Computed values

Within r2SCAN with spin–orbit coupling, TlCrO₄Br (C2/m) is found to have a spin-splitting energy ΔE (VB) of 0.00 meV, an α (VB spin splitting) of 0.00 eV Å, a spin-splitting energy ΔE (CB) of 0.00 meV and a linear spin-splitting coefficient of the conduction band of 0.00 eV Å. Within r2SCAN, HfRu₄Al₃ (Pmmm) is found to have a number of 5d electrons per hafnium atom in filled states of 2.9, a DOS-weighted average of E − EF over occupied Hf 5d states of -2.96 eV, a number of 4d electrons per ruthenium atom in filled states of 7.5, a DOS-weighted average of E − EF over occupied Ru 4d states of -2.15 eV, a number of 3p electrons per aluminum atom in filled states of 2.0 and a DOS-weighted average of E − EF over occupied Al 3p states of -3.47 eV. Within r2SCAN, CaNiRhSi₂ (I-4m2) is found to have an average Ca Bader charge of 1.39 e, an average Ni Bader charge of -0.37 e, an average Rh Bader charge of -1.23 e and an average Si Bader charge of 0.10 e. Ag₅VS₄F₂ (Amm2) was studied in r2SCAN shifted to the HSE06 gap, where its refractive index na at 589 nm equals 2.82, its n (E ∥ b, λ = 589 nm) equals 2.71 and its index of refraction along c at a wavelength of 589 nm equals 3.00. Within r2SCAN+rVV10, CsBaPuCl₆ (P-31c) is found to have a total magnetic moment per atom of 0.56 μB per atom. Within r2SCAN, Hf₂ON₂ (P1) is found to have an energy above the hull (EAH) of 1 meV per atom, an atomization energy per atom of 7.50 eV atom⁻¹, a density of 10.5 g/cc and a heat of formation with spin-orbit effects included of -2.463 eV atom⁻¹. Within r2SCAN+rVV10, BaYSe₂F (P4/mmm) is found to have an E_f of -2.88 eV atom⁻¹. Within r2SCAN, MoCr₅Rh₆ (P2/m) is found to have an average volume per atom of 13.8 Å^3/atom.